Task: estimate the WC result for CoAg2 (space group I4/mmm).
Answer: density of states within about 0.2 eV of the Fermi level 1.031 states/eV per atom, mean Fermi velocity 3.020 10⁵ m/s, spin polarisation near the Fermi level -75.29 % and largest spin moment on one atom 1.833 μB

Q: What does DFT (r2SCAN) give for tetragonal Mn2IrCo2PdGa2 (space group P-4m2) (+1.2% (001) biaxial strain)?
A: The density of states within about 0.2 eV of the Fermi level is 0.344 states/eV per atom, the spin polarisation near the Fermi level is 15.23 %, the largest spin moment on one atom is 3.584 μB, the energy relative to the unstrained cell is 2.355 meV/atom and the mean in-plane stress, positive in tension is 2.465 GPa.